Calculated properties

Crystal	Case	Theory	Remark	Result
reaction Ir(MeCp)(cod)* → Ir(MeCp)* + cod* on Ir(111) precovered with 3.7 NH per nm²	1.61 nm² cell, cod: 1,5-cyclooctadiene	harmonic transition-state theory on r2SCAN+rVV10//rev-vdW-DF2	the same calculation in rev-vdW-DF2 missed its lab check on clean surfaces' barriers; the layer has a lower arrangement that the search missed; the layer rearranges into a higher form than its reference, and a lower one may exist; the search may have missed a lower arrangement of the layer; the path may rise further; only an estimate, as no saddle converged; may be too fast, as any rise to the separated fragments isn't counted	log10 of the forward rate coefficient in s⁻¹ at 200 °C -14.3; log10 of the forward rate coefficient in s⁻¹ at 300 °C -9.3; log10 of the forward rate coefficient in s⁻¹ at 400 °C -5.8; log10(reaction probability per collision from the gas) at 300 °C, site blocking by the layer ignored -16.1
N2O* dissociation to N2* + O* on CH2CHCH2/Mo(110) with 2.7 CH2CHCH2 species/nm²	1.12 nm² cell	harmonic transition-state theory on r2SCAN+rVV10//rev-vdW-DF2	the same calculation in rev-vdW-DF2 missed its lab check on clean surfaces' barriers; an adsorbed state may be short-lived; it may split as it lands	log10 of the forward rate coefficient in s⁻¹ at 200 °C 12.7; log10 of the forward rate coefficient in s⁻¹ at 300 °C 12.7; log10 of the forward rate coefficient in s⁻¹ at 400 °C 12.8
dissociation of adsorbed RuCl4 into adsorbed RuCl3 and Cl on O-precovered Ru(0001) (9.8 O atoms per nm²)	1.02 nm² cell	harmonic transition-state theory on RPBE//rev-vdW-DF2	may be too fast, as any rise to the separated fragments isn't counted	log10 of the forward rate coefficient in s⁻¹ at 200 °C 10.1; log10 of the forward rate coefficient in s⁻¹ at 300 °C 10.6; log10 of the forward rate coefficient in s⁻¹ at 400 °C 11.1; log10(reaction probability per collision from the gas) at 300 °C, site blocking by the layer ignored -7.2
Rh(acac)3(ads) → Rh(CH3C(O)CHC(CH2)O)(acac)2(ads) + H(ads) on NH-precovered Rh(211) (5.6 NH/nm²)	1.78 nm² cell, acac: acetylacetonate	harmonic transition-state theory on optB88-vdW//rev-vdW-DF2	the same calculation in rev-vdW-DF2 missed its lab check on clean surfaces' barriers; may be too fast, as any rise to the separated fragments isn't counted	log10 of the forward rate coefficient in s⁻¹ at 200 °C 5.3; log10 of the forward rate coefficient in s⁻¹ at 300 °C 6.4; log10 of the forward rate coefficient in s⁻¹ at 400 °C 7.2